learned potential, on a structure that it relaxed and DFT didn't predicts that the (10-14) surface of ZrTaC2 (space group R-3m) (slab: large) has a H adsorption energy from a machine-learned potential (geometry optimized with that potential, not DFT) of -0.03 eV, a S adsorption energy from a machine-learned potential (geometry optimized with that potential, not DFT) of -1.08 eV and an adsorption energy of H relative to that of S from a machine-learned potential, on a structure relaxed with that potential rather than DFT of 1.06 eV.
learned potential, on a structure that it relaxed and DFT didn't gives the (001) surface of Ta3AuSnC2 (space group P2/m) (slab: large) a H adsorption energy from a machine-learned potential (geometry optimized with that potential, not DFT) of 0.41 eV.
learned potential, on a structure that it relaxed and DFT didn't predicts that the (001) surface of Mn3N (space group P4/nmm) has a H adsorption energy from a machine-learned potential (geometry optimized with that potential, not DFT) of 0.01 eV, an adsorption energy of OH predicted by a machine-learned interatomic potential on its own optimized structure, with no DFT optimization of 0.35 eV and a machine-learning force field (MLFF) ΔE_ads(H) − ΔE_ads(OH) after MLFF relaxation with no DFT refinement of -0.34 eV.
learned potential, on a structure that it relaxed and DFT didn't predicts that the (130) surface of ScAu2Al (space group Cmcm) (slab: large) has a H adsorption energy from a machine-learned potential (geometry optimized with that potential, not DFT) of -0.38 eV, a S adsorption energy from a machine-learned potential (geometry optimized with that potential, not DFT) of -2.33 eV and an adsorption energy of H relative to that of S from a machine-learned potential, on a structure relaxed with that potential rather than DFT of 1.95 eV.
learned potential, on a structure that it relaxed and DFT didn't gives the (20-1) surface of WAs2 (space group C2/m) (slab: large) a H adsorption energy from a machine-learned potential (geometry optimized with that potential, not DFT) of -0.06 eV, an adsorption energy of CO predicted by a machine-learned interatomic potential on its own optimized structure, with no DFT optimization of -0.79 eV and a machine-learning force field (MLFF) ΔE_ads(H) − ΔE_ads(CO) after MLFF relaxation with no DFT refinement of 0.73 eV.
learned potential, on a structure that it relaxed and DFT didn't gives the (001) surface of Pd8Zr33N30 (space group I4/mmm) a H adsorption energy from a machine-learned potential (geometry optimized with that potential, not DFT) of -0.28 eV, an adsorption energy of OH predicted by a machine-learned interatomic potential on its own optimized structure, with no DFT optimization of -1.76 eV and a machine-learning force field (MLFF) ΔE_ads(H) − ΔE_ads(OH) after MLFF relaxation with no DFT refinement of 1.48 eV.
learned potential, on a structure that it relaxed and DFT didn't predicts that the (131) surface of PrCuGe3 (space group Cmmm) has a H adsorption energy from a machine-learned potential (geometry optimized with that potential, not DFT) of 0.08 eV, a S adsorption energy from a machine-learned potential (geometry optimized with that potential, not DFT) of -1.59 eV and an adsorption energy of H relative to that of S from a machine-learned potential, on a structure relaxed with that potential rather than DFT of 1.67 eV.
learned potential, on a structure that it relaxed and DFT didn't predicts that the (100) surface of thiospinel CuIr2S4 has a H adsorption energy from a machine-learned potential (geometry optimized with that potential, not DFT) of -0.44 eV, a S adsorption energy from a machine-learned potential (geometry optimized with that potential, not DFT) of 0.02 eV and an adsorption energy of CO predicted by a machine-learned interatomic potential on its own optimized structure, with no DFT optimization of -1.62 eV.